First-principles data

Within PBE, Ba4Zr2HfPbO12 (space group I4/mmm) is found to have a ΔH_mix relative to Ba₂ZrPbO₆ (P4/mmm) and Ba₂ZrHfO₆ (P4/mmm) of -5.424 meV atom⁻¹.